Calculated properties

- film of AlP(110) [F-43m] on BeS(110) [F-43m]: r2SCAN+rVV10 with HSE06 band edges hole barrier from AlP into BeS 1.10 eV, electron barrier from BeS into AlP -0.712 eV